Computed values

rev-vdW-DF2 predicts that an ordered monolayer of the carboxylic acid C12H25NO2 (R-COOH → RCOO* + H*, R = 11-aminoundecyl, H* on a surface anion) on wurtzite ZnO, clean (10-10) surface (Γ = 2.98 molecules nm⁻², 1/cell) has a number of gauche bonds in the tails of 0 per cell, a mean number of bonds to the surface of 2 per molecule and a mean bond length from the molecule's O to the surface's Zn of 2.02 Å. r2SCAN predicts that a Zn atom (bonded to 4 O at 1.89 to 2.07 Å) in amorphous phase of In-Ga-Zn-O with 1:3:6 cation stoichiometry (defect-free, melt-quenched sample 7) (remark: such values missed their lab check; a learned potential made the glass) has a quadrupole coupling C_Q of ⁶⁷Zn of 15.4 MHz and a field-gradient asymmetry η of 0.21. harmonic transition-state theory on r2SCAN+rVV10//rev-vdW-DF2 predicts that the reaction Ru(cymene)(chd)* → Ru(chd)* + cymene* on Ru(10-15) precovered with 5.9 CO per nm² (1.69 nm² cell, chd: 1,3-cyclohexadiene, cymene: p-cymene) (remark: the same calculation in rev-vdW-DF2 missed its lab check on clean surfaces' barriers; an adsorbate's ring lies on the surface, and has nearly left its metal; the barrier may be too high, as the path starts above the reactants' lowest state; only an estimate, as no saddle converged; may be too fast, as any rise to the separated fragments isn't counted) has a log10 of the forward rate constant in s⁻¹ (200 °C) of -2.8, a log10 of the forward rate constant in s⁻¹ (300 °C) of 0.1 and a log10 of the forward rate constant in s⁻¹ (400 °C) of 2.1. r2SCAN + Kubo-Greenwood on PBEsol geometries predicts that a random distribution of Ag on the Ni sublattice of NiSi in Pnma (12% of Ni sites, equivalent to 6.2 per 100 total lattice sites, no thermal vibrations, isotropic average) (remark: the extrapolation to zero broadening is over 20% unsure) has a residual resistivity of 10.7 μΩ cm and a residual resistivity per defect concentration of 1.7 μΩ cm per % of sites. RPBE//r2SCAN+rVV10 gives the reaction Zr(tfac)2* + F* + Htfac(g) → Zr(tfac)3* + HF(g) (tfac = trifluoroacetylacetonate) at a top Zr atom (originally bonded to 6 F) on (100) surface of β-ZrF<sub>4</sub> (in-plane supercell area: 1.54 nm2) (remark: not checked against measurements; a state may be metastable; crowded by its periodic images) a reaction energy of the ligand's uptake of 2.25 eV. r2SCAN on r2SCAN+rVV10 geometries gives intact adsorbed TiBr4 on bare Rh(111) (coverage 1.01 per nm²) (remark: partly dissociated, with a bond stretched by over 18%) a work function with the adsorbate of 4.70 eV. r2SCAN gives Ir at the coincidence interface of Mo(001) with TiN(001) (substituting for Mo 1.8 Å from the interface plane, one solute atom per 0.79 nm², matched at 8:9 surface cells, rotated by 45°, TiN strained by -0.7% and -0.7%) (remark: not checked against measurements; an idealized interface, with no sites tried inside the TiN) a segregation energy from a substitutional site in bulk Mo (negative if bound) of -2.59 eV. HISS predicts that Zn<sub>Ga</sub>-Li<sub>Ga</sub> in GaN (total magnetic moment 1 μB for q = 0 and 2 μB for q = -1, metastable configuration at q = -1) (remark: such values missed their lab check) has an emission width at 0 K (hole capture at charge -1) of 0.45 eV. DD-PBE0 on r2SCAN geometries predicts that an added Mo atom in a-Y<sub>2</sub>Si<sub>2</sub>O<sub>7</sub> (+1 charge state, Fermi level at the middle of the gap, averaged over supercells using the most stable site in each) (remark: not checked against measurements; a learned potential made the glass) has a solution energy (against a free Mo atom) of -2.75 eV. r2SCAN+rVV10 gives the reaction GaCH3(g) → GaCH3* (adsorption of a growth species) on clean AlAs(001)-c(4×4)β (computational cell spanning 1.28 nm^2) (remark: a bond of the slab itself opens) a shortest bond from the adsorbed Ga to the surface's As of 2.58 Å, a Hirshfeld charge of the adsorbed Ga atom of 0.21 e and a Hirshfeld charge of the adsorbed C atom of -0.23 e. HSE06 on r2SCAN geometries gives an O atom (bonded to 1 In and 2 Ga; 2.79 Å from the defect) at an O vacancy (charge 0; the missing O was bonded to 2 In and 2 Ga; nearest metals Ga at 1.7 Å, In at 1.9 Å, Ga at 2.6 Å, In at 2.7 Å and Ga at 3.6 Å) in amorphous phase of In-Ga-Zn-O with 2:3:1 cation stoichiometry (remark: such values missed their lab check; a learned potential made the glass) a quadrupole coupling C_Q of ¹⁷O of 4.32 MHz. r2SCAN on HSE06 geometries gives La<sub>Al</sub>-C<sub>Al</sub> in alpha-Al<sub>2</sub>O<sub>3</sub> in R-3c (charge 0, spin 1/2, about C1 symmetry, nucleus: Al with 6 O at 1.76 to 2.05 Å, 2.44 Å from the atom with the most spin) (remark: the isotropic part lacks core polarization) an isotropic ²⁷Al hyperfine coupling a of 13.7 MHz and an axial ²⁷Al hyperfine coupling b (A∥ = a + 2b) of 1.15 MHz. r2SCAN gives an O atom (bonded to 1 In and 3 Zn; 2.60 Å from the defect) at an O vacancy holding one H (charge -1; as H on metal; the missing O was bonded to 1 In and 3 Zn; nearest metals Zn at 1.7 Å, Zn at 1.9 Å, Zn at 2.0 Å, In at 2.4 Å and Zn at 3.6 Å) in amorphous In-Ga-Zn oxide (In:Ga:Zn = 1:1:4) (remark: not checked against measurements; a learned potential made the glass; it may ionize in a larger cell; metals trap two of the electrons, and in HSE06 such forms are almost never as stable as charge +1; includes a lasting rearrangement of the glass; without the cell's charged background, about 0.2 eV higher per unit of positive charge; with the core hole its sign may differ) an initial-state O 1s binding-energy shift (relative to its element's mean in the defect-free film) of 0.34 eV and an initial-state O 1s binding-energy shift (relative to the same atom without the defect) of 0.29 eV. r2SCAN+rVV10 predicts that the band of the Ir-C stretch of CH2 bonded to C and Ir (one mode per cell) at the reacting site before the step ZnEt* → Zn* + Et* (earlier: ZnEt2 dissociates at its bond to Et) on bare Ir(111) (1.0 nm² cell) (remark: not checked against measurements; noisy force constants) has an infrared intensity (per cell, field normal to the surface) of 0.2 km/mol. rev-vdW-DF2 gives the transition state for diffusion of S into the Ti(0001) surface (1.9 S atoms/nm², between its most stable site on the surface and that up to 2.15 Å deep) (remark: magnetic, but relaxed without spin; a whole plane shifted sideways, so it may depend on the slab's size) a largest displacement of a host atom of 0.97 Å and a strain energy of the host lattice of 1.86 eV. DD-PBE0 on HSE06 geometries predicts that Ti<sub>Hf</sub>-Si<sub>Hf</sub> in monoclinic HfO<sub>2</sub> (defect charge -1, electron spin 1/2, point symmetry ~C1) has a net spin on all the Hf atoms of 0.02 electrons, a net spin on all the O atoms of 0.08 electrons, a net spin on all the Si atoms of 0.00 electrons and a net spin on all the Ti atoms of 0.90 electrons. r2SCAN+rVV10//rev-vdW-DF2 predicts that the reaction Nb(CH3)3Cl2* → Nb(CH2)(CH3)2Cl2* + H* on Si-terminated NbSi2(10-12) precovered with 3.3 N(CH3)2 per nm² (1.53 nm² cell) (remark: the same calculation in rev-vdW-DF2 missed its lab check on clean surfaces' barriers; the layer rearranges into a higher form than its reference, and a lower one may exist; the search may have missed a lower arrangement of the layer) has an activation barrier from the adsorbed reactant of 0.51 eV, an energy of the transition state relative to the gas-phase reactant of -0.43 eV and an energy of the transition state less that on the clean surface, both relative to the gas of 0.72 eV. harmonic transition-state theory on rev-vdW-DF2 gives the reaction MoO2Cl2* → MoOCl2* + O* on Si-terminated Mo3Si(110) precovered with 8.9 Si per nm² (1.35 nm² cell) (remark: this method missed its lab check on clean surfaces' barriers; may be too fast, as any rise to the separated fragments isn't counted) a log10 of the reaction probability per collision from the gas (300 °C) of 0.0. HSE06 on r2SCAN geometries predicts that a Ga atom (bonded to 5 O; 3.10 Å from the defect) at an O vacancy holding two H (charge 0; as two H on metals; the missing O was bonded to 2 Ga and 2 Zn; nearest metals Zn at 1.9 Å, Ga at 2.0 Å, Ga at 2.1 Å, Zn at 2.4 Å and Zn at 3.4 Å) in amorphous In-Ga-Zn oxide (In:Ga:Zn = 1:3:2) (remark: such values missed their lab check; a learned potential made the glass; the sign means little, as η is near 1) has a quadrupole coupling C_Q of ⁷¹Ga of 16.4 MHz. r2SCAN gives the point defect Co<sub>Ta</sub> in B-Ta<sub>2</sub>O<sub>5</sub> a distance from the Co atom to its nearest neighbour, O (charge +5) of 1.70 Å, a displacement of the Co atom from the lattice site (charge +5) of 0.59 Å, a distance from the Co atom to its nearest neighbour, O (charge 0) of 1.68 Å, a displacement of the Co atom from the lattice site (charge 0) of 0.18 Å, a distance from the Co atom to its nearest neighbour, O (charge -3) of 1.95 Å and a displacement of the Co atom from the lattice site (charge -3) of 0.10 Å. transition-state theory on r2SCAN+rVV10 gives a single N adatom on bare NiAl(110) (remark: this method missed its lab check on barriers) a rate per path of hopping in the easiest direction (25 °C) of 3.8e-13 s⁻¹, a rate per path of hopping in the easiest direction (100 °C) of 4.6e-08 s⁻¹, a rate per path of hopping in the easiest direction (250 °C) of 0.030 s⁻¹ and a rate per path of hopping in the easiest direction (400 °C) of 49 s⁻¹. transition-state theory on r2SCAN+rVV10 predicts that the reaction Si-N + HCl → Si-Cl + H-N of one molecule with one Si-N bond in Hf<sub>2</sub>Si<sub>2</sub>O<sub>5</sub>N<sub>2</sub> in the amorphous state (one 1.75 Å Si-N bond singled out for a low TS, attacked Si center bearing 2 O and 2 N, outgoing N attached to 3 Si with its other bonds 110° and 120° from the one that breaks) (remark: not checked against measurements; a learned potential made the glass; other bonds change too; includes the molecule's move from another atom, where it may react more easily; the attacked bond doesn't fully break; a higher saddle may lie on the way; no tunnelling or back reaction) has a log10 of the prefactor in s⁻¹ (including the zero-point term, 25 °C) of 13.8, a log10 of the prefactor in s⁻¹ (including the zero-point term, 400 °C) of 13.5 and a log10 of the prefactor in s⁻¹ (including the zero-point term, 900 °C) of 13.4. HISS + one-dimensional multiphonon theory with HSE06 coupling gives H<sub>i</sub>-v<sub>C</sub> in 4H-SiC in P6<sub>3</sub>mc (C_h site, net magnetic moment 1 μB at q = +2 and 0 μB at q = +1, not the lowest-energy form but a metastable one at q = +1) (remark: one charge is never the lowest (negative U); other routes probably dominate; such values missed their lab check badly, and real capture can be far faster) a direct multiphonon capture cross-section at 300 K (hole capture at charge +1) of 1.1e-20 cm². rev-vdW-DF2 gives the reaction AlH(CH3)2* → Al(CH3)2* + H* on Al/Cu-terminated θ-CuAl2(101) (remark: it probably has a faster way to split) a Al-H distance in the transition state (breaking bond) of 2.77 Å, a magnitude of the transition state's imaginary frequency (rigid slab) of 205 cm-1, a net Bader charge on the adsorbate in the transition state of -0.12 e and a zero-point correction to the forward barrier of -0.05 eV.